Calculated properties

* gas-phase bond fission of InHBr yielding InH + Br: ωB97M-V//ωB97X-D3(BJ) (remark: not checked against measurements) D_0 2.14 eV
* a-Al2O3 (7.2 OH/nm²), C atom (in C12H33HfN4; bonded to 3 H and C; 3.8 Å above the adsorbate-free surface's top heavy atom; one of 3 alike) of reacted Hf(NEtMe)4 (turned into C12H33HfN4 (with H from the slab, on O)), surface coverage 0.45 nm⁻²: r2SCAN ΔSCF on r2SCAN+rVV10 geometries (remark: its lab check passed, but had no case like this; one small patch, and a learned potential made the glass; the surface is metastable, as it has a lower form; other products may be lower) C 1s BE (vs. E_vac of the adsorbate-free surface, one-point calibration to experiment) 290.13 eV
* SiC (silicon carbide) (space group P63mc, #186), N on Si's site at the stacking fault (4,1) on (0001), 4H polytype, Zhdanov symbol read towards the Si-terminated face, charge state q = +1: HSE06 on r2SCAN geometries (VASP) (remark: not checked against measurements; uncertain by about 0.005 eV from the potential step across the fault) energy change on moving the guest from a bulk cubic site on its lower-energy side of the polar fault to the site nearest the fault plane (negative if bound) 0.130 eV, energy change on moving the guest from a bulk cubic site on its lower-energy side of the polar fault to the lowest-energy site near the fault (negative if bound) -0.019 eV
* splitting of molecularly adsorbed P2 into 2 P adatoms on Al/Rh-terminated RhAl(110): optB88-vdW//rev-vdW-DF2 (remark: the same calculation in rev-vdW-DF2 missed its lab check; an adsorbate's atoms are at most weakly bonded to each other) E_a from the adsorbed reactant 0.74 eV
* IrCl(CO) adsorbed on Ir(111) precovered with 3.9 CO per nm², 1.03 nm² cell: rev-vdW-DF2 nearest-neighbor distance from adsorbate Ir to surface Ir 2.53 Å, minimum bond length from adsorbed-species carbon to surface iridium 2.02 Å, intra-adsorbate Ir–C bond length 1.97 Å, intra-adsorbate C–O bond length 1.19 Å, intra-adsorbate Ir–Cl bond length 2.21 Å
* Ru(OH)F4* on Ru(0001): optB88-vdW//rev-vdW-DF2 (remark: the same calculation in rev-vdW-DF2 missed its lab check) E_form using solid Ru and HF, H2O and H2 gases as references -0.77 eV
* alpha-Zr (space group P63/mmc): r2SCAN + Boltzmann transport with electron-phonon scattering (remark: this method missed its lab check on Hall coefficients for a constant mean free path) initial slope dρ_H/dB of the ordinary Hall resistivity for B ∥ a at 295 K (negative if electron-like) -1.58 ×10⁻¹⁰ m³/C, low-field ordinary Hall coefficient R_H at 295 K for B ∥ c 2.87 ×10⁻¹⁰ m³/C, 295 K ordinary Hall coeff. (low field, avg. over directions, − for electrons, + for holes) -0.095 ×10⁻¹⁰ m³/C
* adsorbate-free W(110) surface, ordered monolayer of the carboxylic acid C3H6O2 (R-COOH → RCOO* + ½ H2, R = ethyl): optB88-vdW on rev-vdW-DF2 geometries (remark: this kind of calculation missed its lab check; at one density or more, a carboxylate has bent over, and binds through its carbon too) surface coverage that minimizes the energy per molecule (out of 3.54, 4.04 and 4.72) 4.72 molecules/nm²
* otherwise Cl-passivated Si(001)-(2 × 1) surface, reaction C2H4(g) → C2H4* (addition to dangling bonds; one C atom bonds to each site) at the two atoms of one dimer (bare Si and bare Si), lateral cell size 2.36 nm²: transition-state theory on rev-vdW-DF2//r2SCAN+rVV10 (remark: r2SCAN+rVV10 missed its lab check on barriers) log10 k for the surface reaction of the adsorbed reactant (k in s⁻¹, 400 °C) 11.9, log10 k for the surface reaction of the adsorbed reactant (k in s⁻¹, 600 °C) 12.0, log10 k for the surface reaction of the adsorbed reactant (k in s⁻¹, 800 °C) 12.1, log10 k for the surface reaction of the adsorbed reactant (k in s⁻¹, 1000 °C) 12.2
* the reaction HCN* → CH* + N* on Si-terminated tetragonal MoSi2(112) precovered with 16.9 Si per nm², 1.24 nm² cell: RPBE//rev-vdW-DF2 (remark: the surface itself rearranges; the layer rearranges into a lower form than its reference; the layer has a lower arrangement that the search missed; the barrier may be too high, as the path starts above the reactants' lowest state; counts from the reactant's rearranged layer; the top may be too high, as its layer is in a higher form than the reactant's) E_a from the adsorbed reactant 1.32 eV, E_a of the reverse step, with the products adsorbed apart as the reference 1.48 eV
* Nb (space group Im-3m), La on Nb's site at the top of the slip by 1/2[1-11] on (110): RPBE on r2SCAN geometries (remark: not checked against measurements) segregation energy at the site closest to the fault plane (negative = bound) -0.474 eV
* formation of GeH4 and Ge(OH)2(NH2)(GeH3) from NH3 and Ge(OH)2(GeH3)2 in aqueous solution, in pure water, 1 M undissociated molecules, continuum solvation only: PBE0-D3(BJ)/SMD//B3LYP-D4 (remark: checked against only a few measurements) Gibbs free energy change for the reaction at 25 °C 14.1 kJ mol⁻¹
* low-density a-InGaZnO4 model with ρ = 5.53 g·cm⁻³, In atom (neighbours O at 2.08, 2.13, 2.14, 2.25, 2.27 and 2.36 Å; nearest metal Ga at 2.79 Å; 4.49 Å from the defect) at an O vacancy (charge +1; the missing O was bonded to 2 In and 2 Zn; nearest metals In at 1.9 Å, In at 2.2 Å, Zn at 2.4 Å, Zn at 3.1 Å and Zn at 3.6 Å): HSE06 on r2SCAN geometries (remark: a learned potential made the glass; this form is never the stable one in HSE06) s-orbital spin population in the atom's PAW sphere 0.003 electrons, p-orbital spin population in the atom's PAW sphere 0.000 electrons, d component of the site-projected spin magnetisation (PAW sphere) 0.001 electrons
* substitutional Nb on the W site next to S vacancy in freestanding 2H-WS2 monolayer: rev-vdW-DF2 (remark: not checked against measurements) pairing energy for neutral defects (> 0 is attractive) 0.06 eV
* freestanding HfO2 membrane with (001) faces and 6 cation layers, derived from the tetragonal P42/nmc polymorph, orientation given for a 3.6 × 3.6 × 5.2 Å bulk cell, each surface carrying 1 adsorbed H2O per 25 Å²: r2SCAN on r2SCAN+rVV10 geometries (remark: not checked against measurements) polymorph energy of the bulk from which the slab was cut, measured from the monoclinic (P21/c) bulk 147.5 meV per cation
* bixbyite indium oxide (space group Ia-3, #206), nearest-neighbor O_i–O_i pair, charge +1, spin 1/2, about C1 symmetry, nucleus: In with 6 O at 2.08 to 2.23 Å, 3.13 Å from the atom with the most spin: r2SCAN on HSE06 geometries (remark: the isotropic part lacks core polarization) A_iso(¹¹⁵In) -32.0 MHz, ¹¹⁵In dipolar hyperfine coupling T (A∥ = A_iso + 2T) 1.43 MHz